Compound  Symmetry  Functional  Calculated minimum direct energy gap [eV]
CdTeSe  No. 198  HSE06  1.44